Computed values

Compound & Space group & Theory & Result & measured \\
\hline
Pt & - & PW91 & DOS near E_F (about ±0.2 eV) 1.881 states/eV per atom; avg. Fermi velocity v_F 4.057 10⁵ m/s; direction-averaged ω_p 8.496 eV; ⟨ρλ⟩ (orientational average) 3.595 10⁻¹⁶ Ω m² & plasma energy = 5.15 eV (fcc, optical) \\
C2 Ta1 Ti1 & C2/m, monoclinic & LDA & DOS near E_F (about ±0.2 eV) 0.297 states/eV per atom & - \\
Ga1 In1 N1 Sb1 & P3m1, trigonal & PBE & DOS near E_F (about ±0.2 eV) 0.202 states/eV per atom & - \\
Fe2Pt3Pd3 & P4mm & LAK & DOS near E_F (about ±0.2 eV) 0.533 states/eV per atom; spin polarization near E_F -48.90 %; largest single-site spin moment (m_max) 3.551 μB & - \\